Simulation summary

At the phonons alone in PBEsol, at 300 K level, hexagonal LiCuGe (space group No. 187) shows a mean free path of electrons at 300 K of 10.6 nm.